DFT results

Compound	Symmetry	Functional	Calculated band gap [eV]
LuAlO3	R3c	HSE06 hybrid DFT	7.01